Simulation summary

1. Al5P3As2 (R3m): GFN1-xTB (tight binding) (remark: without LO-TO splitting) highest Γ-point phonon frequency 426 1/cm
2. ordered Cd₀.₃₇₅Zn₀.₆₂₅S (P3m1, no. 156), +3% uniaxial strain along [1-100]: r2SCAN meta-GGA avg. transverse strain εT -0.899 %
3. AsGa₃N₂ (P3m1, no. 156): WC density of electronic states g(E) within roughly 0.2 eV on either side of the Fermi level 0.129 states/eV per atom
4. Ca2TiSnO6 (P4/mmm), on the lattice of Pb2TiSnO6: r2SCAN meta-GGA theoretical energy band gap 2.15 eV
5. Pd-Au compound PdAu (R3̄m, no. 166): rev-vdW-DF2 average vF 4.981 10⁵ m/s
6. GeHfO₆Si (P2, no. 3): DFT (PBEsol) (remark: doubtful) hole effective mass (harmonic mean over directions) 2.529 m0
7. sodium molybdenum sulfide NaMoS₃ (Pm3̄m, no. 221): DFT-LDA density of electronic states g(E) within roughly 0.2 eV on either side of the Fermi level 0.545 states/eV per atom
8. WZrS2Te2 (P-6m2): rVV10 atomic volume 23.4 Å^3/atom